First-principles data

| Compound | Space group | Case | Theory | Result |
|---|---|---|---|---|
| monoclinic CsI₄(001) surface | P2₁/c, No. 14 | thickness t = 20.4 Å | r2SCAN | conduction band minimum below the vacuum level 3.6 eV |
| FePt₂Au | - | film with its surfaces parallel to the (112̄0) planes, ≈8 Å thick, Au → Ag substitution at the outermost Au sites | PBEsol | mean NN distance 2.585 angstrom; distance between the outermost atomic planes 7.177 angstrom; distance from a substituted site to the nearest host atom in the film 2.736 angstrom |